Computed values

clean wurtzite ZnO(101̄0) surface, recoil ejection of Zn from the surface, 50° off-normal (outward) kick at a random open azimuth on the Zn atom 0.34 Å under the highest atom, 3-fold Zn-O bonded to the surface, 1.34 nm² surface cell at 0 K by r2SCAN molecular dynamics (remark: not checked against measurements) => outward kinetic energy left to the Zn once it has escaped (estimated after a recoil of 11.18 eV) 0.44 eV, outward kinetic energy left to the Zn once it has escaped (estimated after a recoil of 12.2 eV) 1.17 eV, outward kinetic energy left to the Zn once it has escaped (estimated after a recoil of 14.52 eV) 2.55 eV